Computed values

Task: estimate the RPBE result for an ordered alloy formed by replacing 1 out of every 16 Ge atoms with Mg in germanium in Fd$\bar{3}$m (Ge$_{15}$Mg (F$\bar{4}$3m), uncharged cell, stretched in the [111] direction with all other strains free to relax).
Answer: true stress at 1% tensile strain 0.74 GPa, true stress at 2.5% tensile strain 1.76 GPa, true stress at 5% tensile strain 3.38 GPa, true stress at 7.5% tensile strain 5.05 GPa, true stress at 10% tensile strain 6.52 GPa and true stress at 12.5% tensile strain 7.75 GPa

Task: estimate the r2SCAN result for an O vacancy capturing one H in amorphous In-Mg-O (In:Mg = 5:1) (site-averaged, E$_{F}$ at the CBM, relative to ½O$_{2}$ and ½H$_{2}$) (remark: a learned potential made the glass; not checked against measurements; only 6 of 12 sites gave a value; some of its traps are shallow in r2SCAN, and may ionise in a larger cell).
Answer: E$_{f}$ (q = -1) 5.11 eV

Q: What does r2SCAN+rVV10 give for one H atom on a free-standing h-BN sheet, one layer thick, with a 21.8° tilt boundary of pentagonal and heptagonal rings containing B–B bonds (side-asymmetric relaxed defect, upper side defined by convention) (remark: barely checked against measurements)?
A: The E$_{ads}$ at the preferred site (vs. isolated atom, > 0 if bound) is 1.52 eV, the relative energy at the most stable site, ½ H$_{2}$ reference is 0.81 eV and the energy relative to an adatom on the pristine sheet, at its deepest site is -1.45 eV.

Task: estimate the RPBE//rev-vdW-DF2 result for the reaction Sc(MeCp)3* → Sc(MeCp)2* + (MeCp)* on Al/Sc-terminated Al3Sc(111) precovered with 6.9 H per nm² (slab area 2.03 × 10⁻¹⁴ cm² per cell) (remark: the surface itself rearranges; the barrier may be too high, as the path starts above the reactants' lowest state; the search may have missed a lower arrangement of the layer; no saddle was found on the path; the reactant is unbound in this method, so this means little).
Answer: activation energy along the proposed path, from the adsorbed reactant 0.68 eV

Q: What does r2SCAN give for a complex of a native N interstitial and Al at the Ga position ($\mathrm{N_{i}}$–$\mathrm{Al_{Ga}}$) in wurtzite gallium nitride in P6$_{3}$mc (charge +2, C1 symmetry, local vibrational mode: the 3rd highest of 8) (remark: may lie within the host's longitudinal optical band)?
A: The mode frequency (harmonic) is 774 cm-1 and the vibrational wavenumber in the harmonic approximation using a cell with 72 sites and a single k point is 783 cm-1.

Task: estimate the r2SCAN result for an O atom (bonded to 1 In and 2 Ga; 3.52 Å from the defect) at interstitial H (charge +1; as a hydroxyl; nearest metals Ga at 2.3 Å, Ga at 2.5 Å, In at 2.8 Å, Ga at 2.8 Å and In at 3.3 Å) in a-InGaO (In:Ga = 1:5) (remark: not checked against measurements; a learned potential made the glass; includes a lasting rearrangement of the glass; without the cell's charged background, about 0.2 eV higher per unit of positive charge; with the core hole its sign may differ).
Answer: initial-state chemical shift of the O 1s binding energy from its mean in the defect-free film -0.22 eV and initial-state contribution to the O 1s binding energy shift, referenced to the same atom with no defect present -0.20 eV

Task: estimate the PBEsol result for W at the Ir/TiN coincidence phase boundary with (111) planes facing each other and N-terminated TiN (1 solute per 1.02 nm², 16:13 surface unit cell match, twist angle 13.9°, TiN strain 0.8% and 0.8%) (remark: the same calculation in r2SCAN missed its lab check; an idealized interface, with no sites tried inside the TiN).
Answer: change in ideal work of separation per segregant atom, Rice-Wang thermodynamic model, segregant on the Ir fracture surface (negative if embrittling) 0.14 eV

Q: What does r2SCAN+rVV10 give for the band of the antisymmetric Si-N stretch of NH2 bonded to two Si (one mode per cell) at the reacting site after the step N-MoCl4* + NH3 → N-MoCl3(NH2)* + HCl (earlier: MoCl5 binds at N-H and loses Cl as HCl; one surface proton had also moved) on β-Si$_{3}$N$_{4}$(0001) functionalized with NH$_{2}$ at 6.0/nm² and NH at 6.0/nm² (computational cell 1.5 nm² in area) (remark: such values missed their lab check in r2SCAN+rVV10; the product may have lower forms; less sure, as it couples to atoms that were held)?
A: The harmonic normal-mode frequency is 729 cm-1 and the harmonic frequency with H replaced by D is 680 cm-1.

Q: What does LAK + defect scattering theory give for a complex of a Zr vacancy and O at an interstitial site ($\mathrm{V_{Zr}}$–$\mathrm{O_{i}}$) in tetragonal zirconium trialuminide in I4/mmm (D0₂₃ structure) (remark: not checked against measurements)?
A: The direction-averaged residual resistivity per atomic percent in the dilute limit is 62.4 μΩ cm per at.%.

Task: estimate the HISS result for Tc at the Ti position ($\mathrm{Tc_{Ti}}$) in rutile titanium dioxide in P4$_{2}$/mnm (net magnetization 3 μB (q = 0), 2 μB (q = -1)) (remark: a lower electronic state was found; depends on the cell's size; such barriers missed their lab check, and real ones can be far lower).
Answer: ΔE$_{b}$ for electron capture, q = 0 (classical, from potential energy curves along the configuration coordinate) 0.03 eV and electron capture barrier from Marcus theory (initial charge state 0) 0.03 eV

Q: What does rev-vdW-DF2 give for the surface reaction CO(a) → C(a) + O(a) on the Ir(100) facet (remark: not checked against measurements)?
A: The reaction energy for separately adsorbed reactants and products is 0.70 eV.

Task: estimate the r2SCAN result for a complex of Ge at the Al position and Ge at the Al position ($\mathrm{Ge_{Al}}$–$\mathrm{Ge_{Al}}$) in wurtzite aluminum nitride in P6$_{3}$mc (in the q = 0 charge state) (remark: such values missed their lab check).
Answer: initial-state chemical shift of the nitrogen 1s binding energy for one atom 1.7 Å from the centre of the defect, referenced to the perfect lattice -0.49 eV, initial-state chemical shift of the nitrogen 1s binding energy for one atom 2.3 Å from the centre of the defect, referenced to the perfect lattice 0.15 eV, ΔE$_{B}$(N 1s) relative to the perfect crystal (initial state, mean of 2 atoms 2.4 Å from the defect centre) 1.04 eV, ΔE$_{B}$(N 1s) relative to the perfect crystal (initial state, mean of 2 atoms 3.2 Å from the defect centre) 0.10 eV, initial-state chemical shift of the nitrogen 1s binding energy for one atom 3.3 Å from the centre of the defect, referenced to the perfect lattice 0.29 eV and ΔE$_{B}$(N 1s) relative to the perfect crystal (initial state, mean of 2 atoms 4.0 Å from the defect centre) -0.52 eV

Q: What does rev-vdW-DF2 give for Ni(CH3CH(CH2)CH3)Cl adsorbed on Al-terminated Ni2Al3(10-11)?
A: The shortest Ni-Al distance (adsorbate Ni, surface Al) is 2.32 Å, the shortest C-Al distance (adsorbate C, surface Al) is 2.09 Å, the shortest Cl-Al distance (adsorbate Cl, surface Al) is 2.33 Å, the adsorbate Ni–C bond length is 2.29 Å, the largest C-C bond length inside the adsorbate is 1.54 Å and the adsorbate Ni–Cl bond length is 2.35 Å.

Task: estimate the r2SCAN result for an H atom (neighbours Zn at 1.60 Å (which has 2 O), Zn at 1.71 Å (4 O); nearest O at 2.57 and 2.73 Å) at an O vacancy with one H 3.0 Å away (charge -1; as H on metal; the missing O was bonded to 1 In and 2 Zn; the metals nearest to the vacant site are In at 1.5 Å, Zn at 1.7 Å, Zn at 2.6 Å, Ga at 3.1 Å and Zn at 3.1 Å) in a-InGaZnO (In:Ga:Zn = 1:1:4) (remark: such values missed their lab check, which had only other elements; a learned potential made the glass; metals trap two of the electrons, and in HSE06 such forms are almost never as stable as charge +1).
Answer: nuclear quadrupole coupling constant C_Q of ²H 0.075 MHz and asymmetry η$_{Q}$ of the quadrupole coupling tensor 0.30

Q: What does RPBE give for a regular Si-N bond near the interface of nitrided SiO2 on Si0.75Ge0.25(110) strained to Si (0.2 Å into the amorphous SiO2 from interface 1, total charge 0, reaction: Si-N + H2 → Si-H + H-N) (remark: one path at one site in one model; may include a change elsewhere in the stack; not checked against measurements)?
A: The E$_{TS}$ − E$_{IS}$ is 0.99 eV, the barrier height for the reverse reaction is 1.76 eV and the reaction energy, ΔE is -0.77 eV.

Q: What does rev-vdW-DF2 give for BH$_{2}$OC(CH$_{3}$)(CHC(CH$_{3}$)(O))* → BHOC(CH$_{3}$)(CHC(CH$_{3}$)(O))* + H* on Rh(100) (remark: this method missed its lab check)?
A: The TS energy vs. gas-phase reactant is -1.91 eV.